Simulation summary

| formula | symmetry | system | theory | remark | result |
|---|---|---|---|---|---|
| Al at the coincidence interface of Cu(111) with two sheets of 2H-MoS2 | - | substituting on the most compressed Cu site, one solute atom per 1.04 nm², matched at 19:12 surface cells, rotated by 6.6°, MoS2 strained by -0.2% and -0.2% | r2SCAN+rVV10 | not checked against measurements; an idealized interface, with no sites tried inside the MoS2 | E_seg relative to a substitutional site in bulk Cu (negative if bound) 0.14 eV |
| Pt at the Mo(110)/α-quartz SiO2(0001) coincidence interface with O-terminated SiO2 | - | most stable site, one solute atom per 1.19 nm², matched at 17:6 surface cells, rotated by 4.7°, SiO2 strained by -0.9% and -4.3% | DFT (r2SCAN) | an idealized interface, with no sites tried inside the SiO2; the partner has distorted | smallest Pt-Mo spacing around the Pt solute 2.59 Å; smallest Pt-O spacing around the Pt solute 3.21 Å; smallest Pt-Si spacing around the Pt solute 3.56 Å; Pt solute charge from Bader analysis -1.00 e; platinum solute atomic volume from Voronoi analysis 17.1 Å³ |
| GaN (P63mc) with Y on 1.39% of the Ga sites (6.1×10²⁰ cm⁻³) | - | periodic array of neutral dopants, at the undoped r2SCAN lattice, no spin-orbit coupling | DFT (r2SCAN) | the same calculation in HSE06 missed its lab check | theoretical doping-induced band gap change between the host-like band edges 0.046 eV |
| free-standing (0001) film of hexagonal La2O3, space group P-3m1, 4 cation layers thick | - | indexed on a 3.9 × 3.9 × 6.1 Å cell, at -2% biaxial strain, bare | HSE06 on r2SCAN+rVV10 geometries | not checked against measurements; the k-mesh can miss a band edge | energy from the valence band maximum to the vacuum level (average of both surfaces) 6.70 eV; electron affinity averaged over both surfaces 1.07 eV; theoretical VBM–CBM gap (counting any surface states) 5.64 eV |
| carbon-doped oxide (SiCOH) with one CH3 per Si (amorphous Si22C22O33H66 model) | - | reaction Si-CH3 + H2S → Si-SH + CH4 of one molecule with one Si-CH3 bond, at one 1.84 Å bond picked as typical, with the attacked Si bonded to O at 1.62, O at 1.63, O at 1.63 and C at 1.84 Å, and the leaving C to 3 H and 1 Si at angles of 111°, 111° and 111° to the bond | rev-vdW-DF2 on r2SCAN+rVV10 geometries | barely checked against measurements; the glass is a bond-switching model; probably about 0.2 eV too low, to judge by coupled cluster on molecules | energy of the transition state with respect to the separated reactants (free molecule and glass) 2.32 eV; energy barrier relative to the most stable pre-reaction complex at the bond 2.53 eV |
| CH3CH2OH* → CH2CH2OH* + H* step on iridium(111) carrying 2.5 preadsorbed N,N'-dimethylacetamidinate (Me-amd) ligands per nm² | - | 1.61 nm² cell, Me-amd: N,N'-dimethylacetamidinate | optB88-vdW//rev-vdW-DF2 | the same calculation in rev-vdW-DF2 missed its lab check on clean surfaces' barriers; any barrier to entering the layer is left out | TS energy vs. gas-phase reactant 0.23 eV |
| CH3Br adsorbed on Mo/Si-terminated tetragonal MoSi2(110) | - | - | rev-vdW-DF2 | - | adsorption-induced change in zero-point energy 0.02 eV; net QTAIM charge on the adsorbate 0.00 e; ΔΦ (after minus before adsorption) at one adsorbate per 1.25 nm² -0.54 eV; harmonic ν_max of the adsorbate 3102 cm^-1 |
| F⁻-induced rupture of the Si–Si bond in the model silicon cluster SiH2F-SiH3 in water with NH4⁺ present | - | 3 further explicit waters, etchant at 1 mol/L, its parts already together, associative path | PBE0-D3(BJ)/SMD//B3LYP-D4 | this method missed its lab check | ΔGRC relative to isolated reactants (T = 25 °C) 24.9 kJ/mol; ΔG(INT1, adduct) at 25 °C relative to separated reactants 2.2 kJ/mol; Gibbs energy of the second transition state relative to the separated reactants (Si-O forms and Si-Si breaks, 25 °C) 68.4 kJ/mol; free energy of intermediate 2, with the bond cleaved and a new group on the centre, relative to the isolated reactants at 25 °C 56.5 kJ/mol; Gibbs free energy of TS3 (2 H transfers) relative to the separated reactants at 25 °C 62.6 kJ/mol; product-complex free energy at 25 °C, referenced to the free reactants -84.0 kJ/mol |
| Mn substituting for Ti at the (131) twin boundary in C54 TiSi2 | - | 2.74 solute atoms per nm², with a the shortest axis and c the longest | DFT (r2SCAN) | the functionals differ on the solute's moment | magnetic moment at the Mn solute site 2.26 μB |
| dissociation step *SiIOCH(CH3)2 → *CH3CH(CH3)O + *SiI on the (0001) facet of Ti5Si3 terminated by both Si and Ti | - | - | harmonic transition-state theory on optB88-vdW//rev-vdW-DF2 | the same calculation in rev-vdW-DF2 missed its lab check on barriers; the program warned about an electronic state; the barrier may be too low, as DFT didn't follow the whole path | log10(k1/s⁻¹), forward step, T = 200 °C 7.5; log10(k1/s⁻¹), forward step, T = 300 °C 8.5; log10(k1/s⁻¹), forward step, T = 400 °C 9.2; log₁₀(k_−1/s⁻¹), reverse step, per site with θ = 1 for each reacting adsorbate, T = 300 °C 2.1 |
| Ru | #194 | freestanding 0.68 nm (11-20) film, 5 atomic layers, with 5 F atoms/nm² adsorbed in an ordered layer on the top face | DFT (r2SCAN) | not checked against measurements; magnetic here, unlike the bulk, perhaps spuriously | [E(slab + n F) − E(slab) − (n/2) E(F2)]/n without ZPE -3.68 eV |
| hydroxylated m-HfO2(-111) with 2.3 terminal and 2.3 bridging OH per nm² | - | reaction O-H* + SiI4 → O-SiI3* + HI (first ligand exchange), 1.31 nm² cell | r2SCAN+rVV10 | this method missed its lab check on barriers; a higher saddle may lie on the way; the reference surface relaxed to a lower form; the saddle may be that of another motion; the surface rearranged as it relaxed | activation energy (from an intermediate) 0.70 eV; ΔE‡ relative to separated reactants -1.16 eV; reverse barrier from an intermediate 1.23 eV; effective activation barrier E_eff (maximum height of any state above any preceding state, desorption included) 1.14 eV |
| CoSi2 | #225 | fluorine trapped by the silicon vacancy, F next to 1 Si and 2 Co | DFT (r2SCAN) | - | smallest ħω of the three localized F modes in a rigid host lattice 21 meV; F LVM energy (middle of 3 modes, fixed host) 46 meV; ħω_max of the three F modes (fixed host) 50 meV |
| clean InN(000-1)-2×2 with In adatoms | - | reaction CH4(g) → CH3* + H* (dissociative adsorption; CH3 goes to the In adatom and H to the N rest atom) at an adatom and the nearest rest atom (bare In and bare N), 1.30 nm² cell | r2SCAN+rVV10 | - | Bader charge of the reacting N atom at the transition state -1.29 e; Bader charge of the reacting In atom at the transition state 0.97 e; Bader charge of the reacting C atom at the transition state -0.14 e; Bader charge of the reacting H atom at the transition state 0.26 e |
| gas-phase dissociative ionization e⁻ + Y(iPr-fmd)3 → Y(iPr-fmd)2⁺ + iPr-fmd + 2 e⁻ | - | iPr-fmd: N,N'-diisopropylformamidinato | PBE0-D3(BJ)//ωB97X-D3(BJ) | not checked against measurements | thermochemical threshold at 0 K 9.08 eV |
| amorphous oxide of In and Zn in the atomic ratio 2:1 | - | O atom (neighbours Zn at 2.01 Å (which has 5 O), In at 2.10 Å (6 O), In at 2.18 Å (6 O), In at 2.23 Å (6 O)), defect-free, quenched sample 4, 1 eV broadening, energy scale calibrated to ZnO's measured peak | r2SCAN with half a core hole | not checked against measurements; a learned potential made the glass | O K-edge XAS peak cross-section (1st of 2 peaks) 0.78 Mb; O K-edge XAS intensity at the top of peak 2 of 2 (as a cross section) 1.15 Mb |
| clean (-111) face of ZrO2 in the monoclinic phase | - | surface Zr atom (bonded to 6 O, and to Se of the adsorbate; 0.8 Å below the adsorbate-free surface's top heavy atom; one of 2 alike) beside reacted H2Se (split into HSe (on Zr) and H (on O)), coverage 0.75 per nm² | r2SCAN ΔSCF on r2SCAN+rVV10 geometries | its lab check passed, but had no case like this; other products may be lower; less sure for a transition metal in a compound | Zr 3d5/2 relative binding energy (substrate line set to zero) -0.24 eV; initial-state contribution to the Zr 3d5/2 core-level shift relative to the substrate peak -0.21 eV; final-state contribution to the Zr 3d5/2 core-level shift relative to the substrate peak -0.03 eV |
| amorphous InGaZnO4 after 0.9 per nm² O-to-2 F replacements on the bare surface | - | recoil ejection of InF from the surface, kick along the outward normal to the group InF as a whole with ligands that it shared with its neighbours, which has 3 In-O and 1 F-Ga bonds to the surface and whose In lies 1.10 Å below the highest atom, 1.16 nm² cell at 0 K | r2SCAN molecular dynamics | not checked against measurements; a learned potential made the glass | estimated asymptotic outward kinetic energy of InF for an initial recoil energy of 13.1 eV 0.46 eV |
| the aqueous equilibrium [Ce(C4H4O6)(H2O)6]²⁺ ⇌ [Ce(C4H4O6)(OH)(H2O)4]⁺ + H2O + H⁺ | - | ligand, in any protonation state: L-tartrate | ωB97M-V/C-PCM//B3LYP-D4 with no outer waters and a literature proton hydration energy | the same calculation in ωB97M-V/SMD missed its lab check | acidity constant pK_a at 25 °C -8.3 |
| Na at an Ti site in a-TiB2 | - | mean over sites | PBEsol on r2SCAN geometries | not checked against measurements; a learned potential made the glass | substitution energy with bulk Na and bulk Ti as reference states 3.87 eV |
| Y solute at the Σ13 (510)/[001] symmetrical tilt grain boundary of bcc Mo | - | substituting for Mo 2.2 Å from the boundary plane, one solute atom per 0.76 nm² | DFT (r2SCAN) | this method missed its lab check | E_seg relative to a substitutional site in bulk Mo (negative if bound) -0.87 eV |
| w-AlN | - | complex formed by germanium at the aluminum position and silicon at the aluminum position, charge -1, spin 1/2, about Cs symmetry, nucleus: Al with 4 N at 1.87 to 1.90 Å, 5.12 Å from the atom with the most spin, mean of 2 alike | PBEsol on HSE06 geometries | this charge is never the stable one; the isotropic part lacks core polarization | a_iso(²⁷Al) 20.3 MHz; ²⁷Al anisotropic hyperfine constant b (A∥ = a + 2b) 1.06 MHz |
| single In adatom on θ-TaN(0001), with a full layer of NH in the places of the next N | - | - | rev-vdW-DF2 | the same calculation in r2SCAN+rVV10 missed its lab check on barriers; an idealized termination | adatom migration barrier for hopping in the most favorable direction 0.099 eV |
| C | Fd-3m | As on C's site next to O on C's site, charge +1, Cs symmetry | HSE06 at r2SCAN's lattice | - | average O–C bond length over 2 bonds to the defect O 1.410 Å |
| amorphous oxide of In and Zn in the atomic ratio 1:1 | - | In atom (bonded to 5 O at 2.03 to 2.36 Å), defect-free, quenched sample 5 | HSE06 on r2SCAN geometries | such values missed their lab check, which had only other elements; a learned potential made the glass | C_Q(¹¹⁵In) -352 MHz |
| NbF5 + CH3SH → Nb(CH3S)F4 + HF (gas-phase protonolysis) | - | - | transition-state theory with Eckart tunneling on PBE0-D3(BJ)//ωB97X-D3(BJ) | the same calculation in ωB97M-V missed its lab check on rates | base-10 logarithm of the limiting high-pressure rate constant k∞ in cm³ molecule⁻¹ s⁻¹ at 100 °C -18.2; base-10 logarithm of the limiting high-pressure rate constant k∞ in cm³ molecule⁻¹ s⁻¹ at 200 °C -17.3; base-10 logarithm of the limiting high-pressure rate constant k∞ in cm³ molecule⁻¹ s⁻¹ at 300 °C -16.7; base-10 logarithm of the limiting high-pressure rate constant k∞ in cm³ molecule⁻¹ s⁻¹ at 400 °C -16.2 |
| zinc-blende GaAs | - | chromium at the gallium position, charge 0, spin 3/2, about C3v symmetry, nucleus: Ga with 4 As at 2.45 to 2.47 Å, 3.99 Å from the atom with the most spin, mean of 6 alike | hybrid DFT (HSE06) | - | Voronoi spin population of the atom -0.001 electrons; PAW-sphere s spin population of the atom 0.004 electrons; Nd↑ − Nd↓ in the atom's PAW sphere -0.004 electrons |
| Ta(CH3)3Cl2 adsorbed on Al-terminated Al3Ta(110) precovered with 5.0 C2H5 per nm² | - | 1.4 nm² cell | optB88-vdW//rev-vdW-DF2 | the same calculation in rev-vdW-DF2 missed its lab check on clean surfaces | energy of adsorption (negative = exothermic) -0.60 eV |
| bare Pt(111) | - | surface Pt atom (bonded to 2 H and 9 Pt; 0.1 Å above the adsorbate-free surface's top heavy atom; one of 3 alike) beside reacted trisilylamine (split into H3NSi3 (on Pt) and 6 × H (on Pt)), coverage 0.94 per nm² | PBEsol ΔSCF on r2SCAN+rVV10 geometries | its lab check passed, but had no case like this; other products may be lower | Pt 4f7/2 binding energy (referenced to the Fermi level, calibrated to one measured line) 71.27 eV; Pt 4f7/2 relative binding energy (substrate line set to zero) 0.21 eV |
| the gas-phase protolysis Al(CH3)2Cl + (CH3)3CNH2 → Al((CH3)3CNH)(CH3)2 + HCl | - | - | ωB97M-V//ωB97X-D3(BJ) | - | H(products) − H(reactants) at 298 K 75.4 kJ/mol; reaction free energy ΔG at 100 °C and 1 bar 89.1 kJ/mol; reaction free energy ΔG at 200 °C and 1 bar 93.0 kJ/mol; reaction free energy ΔG at 300 °C and 1 bar 96.7 kJ/mol; reaction free energy ΔG at 400 °C and 1 bar 100.4 kJ/mol |
| aqueous conversion of [Ce(H3SiO4)2(H2O)6]²⁺ (dodecahedral, singlet, ligand bound by 2 O, protonated at O ×6) to [Ce(H3SiO4)2(H2O)5]²⁺ (dodecahedral, singlet, ligand bound by 2 O and 1 OH, protonated at O ×5 and coordinated O) | - | balanced by liquid water; ligand, in any protonation state: silicate | ωB97M-V/SMD//B3LYP-D4 with no outer waters | not checked against measurements | ΔG° at 25 °C 9.7 kJ/mol |
| corundum (Al2O3) | - | complex formed by lanthanum at the aluminum position and interstitial copper, charge +1 | DFT (r2SCAN) | - | Bader charge on a single Al atom at 0.4 Å from the defect centre 2.49 e; average net Bader charge of 3 oxygen atoms at a distance of 1.6 Å from the defect centre -1.64 e; average net Bader charge of 3 oxygen atoms at a distance of 2.3 Å from the defect centre -1.62 e; average net Bader charge of 3 oxygen atoms at a distance of 3.5 Å from the defect centre -1.58 e; average net Bader charge of 3 oxygen atoms at a distance of 4.2 Å from the defect centre -1.65 e; Bader charge on a single Al atom at 4.8 Å from the defect centre 2.51 e |